Simulation summary

When KBr2Cl in P4/mmm is calculated with DFT-PBEsol, the conduction-band effective mass is 0.27 m₀.